DFT results

| Formula | Symmetry | Method | Result |
|---|---|---|---|
| Sc₄Zn₃Sn | R3̄m, no. 166 | r2SCAN | electrons per atom (filled shells, Sn 5p) 3.5; band centre from the Fermi level (filled shells, Sn 5p) -2.88 eV |
| Sr₂CuCrO₃S | P4/nmm, no. 129 | r2SCAN | electrons per atom (filled shells, Cu 3d) 9.8; band centre from the valence band top (filled shells, Cu 3d) -2.18 eV; electrons per atom (filled shells, Cr 3d) 4.2; band centre from the valence band top (filled shells, Cr 3d) -2.36 eV; electrons per atom (filled shells, O 2p) 5.2; band centre from the valence band top (filled shells, O 2p) -3.53 eV |
| TiPdCuSn | F4̄3m, no. 216 | r2SCAN | electrons per atom (filled shells, Sn 5s) 1.4; band centre from the Fermi level (filled shells, Sn 5s) -8.98 eV; electrons per atom (filled shells, Sn 5p) 3.3; band centre from the Fermi level (filled shells, Sn 5p) -4.19 eV |
| K₅La₄Si₄O₁₆F | I4̄, no. 82 | r2SCAN | electrons per atom (filled shells, Si 3p) 0.9; band centre from the valence band top (filled shells, Si 3p) -3.27 eV; electrons per atom (filled shells, O 2p) 5.1; band centre from the valence band top (filled shells, O 2p) -1.69 eV; electrons per atom (filled shells, F 2p) 5.6; band centre from the valence band top (filled shells, F 2p) -2.92 eV |
| Sc4Mn2Cu3C3 | C2/c | r2SCAN | electrons per atom (filled shells, C 2p) 3.5; band centre from the Fermi level (filled shells, C 2p) -2.97 eV |
| Ce₂SF₄ | R3̄m, no. 166 | r²SCAN+U | electrons per atom (filled shells, Ce 5d) 1.1; band centre from the valence band top (filled shells, Ce 5d) -5.11 eV; electrons per atom (filled shells, Ce 4f) 1.2; band centre from the valence band top (filled shells, Ce 4f) -0.19 eV; electrons per atom (filled shells, S 3p) 4.8; band centre from the valence band top (filled shells, S 3p) -1.94 eV |
| La₂Rh₄CuSn₃ | P4̄m2, no. 115 | r2SCAN | electrons per atom (filled shells, La 5d) 2.0; band centre from the Fermi level (filled shells, La 5d) -2.45 eV; electrons per atom (filled shells, La 4f) 0.2; band centre from the Fermi level (filled shells, La 4f) -1.72 eV; electrons per atom (filled shells, Rh 4d) 8.5; band centre from the Fermi level (filled shells, Rh 4d) -2.36 eV |
| C₅H₁₃N₃O₄S | P1̄, no. 2 | r²SCAN+rVV10 | electrons per atom (filled shells, N 2p) 3.8; band centre from the valence band top (filled shells, N 2p) -5.35 eV; electrons per atom (filled shells, S 3p) 3.8; band centre from the valence band top (filled shells, S 3p) -3.04 eV |